DFT results

Crystal & Case & Functional & Remark & Result \\
\hline
amorphous SiO$_{2}$ surface with 4.1 OH groups per nm² & band of the symmetric C-H stretch of CH3 bonded to O (2 modes per cell) at the reacting site after the step O-H* + Si(nPr)(OMe)3 → O-Si(nPr)(OMe)2* + MeOH, A$_{cell}$ = 1.5 nm² & DFT (PBEsol) & such values missed their lab check in r2SCAN+rVV10; one small patch, and a learned potential made the glass; the product may have lower forms & harmonic wavenumber (intensity-weighted mean) 2939 cm-1 \\
baddeleyite-type hafnium oxide & Ta incorporated on the Hf sublattice complexed with C incorporated on the O sublattice, charge -1, at a 4-fold site of O, C1 symmetry, local vibrational mode: the only one, mainly a stretch of Ta-C & DFT (r2SCAN) & its lab check passed, but had no case like this & harmonic wavenumber 917 cm-1; harmonic wavenumber (¹³C in place of ¹²C at the defect's C) 888 cm-1 \\
H/Si(001)-(2×1) (fully covered apart from the reacting sites) & gain peak (mostly the symmetric C-H stretch of CH3 bonded to Ge) in the infrared difference spectrum (after less before, reacting groups only, field normal to the surface, 20 cm-1 line width) of the step SiH3CH3(g) → SiH3* + CH3* (at the two atoms of one dimer (bare Ge and bare Ge)), A$_{cell}$ = 2.4 nm² & r²SCAN+rVV10 & the product may have lower forms & harmonic wavenumber 3028 cm-1 \\
otherwise H-covered 3C-SiC(001)-2×1 & band of the Si-C stretch of CH bonded to C and Si (mixed with the motion of the slab's own bonds; 2 modes per cell) at the reacting site after the step C2H2(g) → C2H2* (at the two atoms of one dimer (bare Si and bare Si)), A$_{cell}$ = 1.5 nm² & DFT (PBEsol) & the product may have lower forms; less sure, as it couples to atoms that were held & harmonic wavenumber (intensity-weighted mean) 713 cm-1 \\
β-silicon nitride & interstitial C, charge +1, C1 symmetry, local vibrational mode: the highest of 2, mainly a stretch of N-C & DFT (r2SCAN) & - & harmonic wavenumber 1375 cm-1; harmonic wavenumber (¹³C in place of ¹²C at the defect's C) 1344 cm-1; harmonic wavenumber (¹⁵N in place of ¹⁴N at an N 1.36 Å from the defect's C) 1359 cm-1 \\